DFT results

1. BeAlGaTe4 (beryllium aluminum gallium telluride) (space group P1, #1), superlattice with 2/2 periodicity: HSE06 density 5.080 g/cm³, mean distance to the nearest neighbour 2.515 Å, lattice constant a 7.191 Å, lattice constant b 7.192 Å, lattice constant c 8.276 Å, mean distance from Al to its 4 nearest neighbours 2.631 Å
2. Au3Sn (space group Imm2): r2SCAN density 15.08 g/cm³, mean distance to the nearest neighbour 2.790 Å, lattice constant a 3.571 Å, lattice constant b 9.115 Å, lattice constant c 4.801 Å, mean distance from Au to its 12 nearest neighbours 3.058 Å
3. ordered Mg0.5Zn0.5O (space group P3m1, #156), superlattice with 2/2 periodicity: HSE06 density 4.253 g/cm³, mean distance to the nearest neighbour 1.974 Å, lattice constant a 3.264 Å, lattice constant c 10.30 Å, mean distance from Zn to its 4 nearest neighbours 1.983 Å, mean distance from Mg to its 4 nearest neighbours 1.972 Å
4. YLuAg2Te4 (space group P-3m1), 1 + 1 superlattice: HSE06 density 7.194 g/cm³, mean distance to the nearest neighbour 3.049 Å, lattice constant a 4.331 Å, lattice constant c 14.07 Å, mean distance from Lu to its 6 nearest neighbours 3.048 Å, mean distance from Y to its 6 nearest neighbours 3.079 Å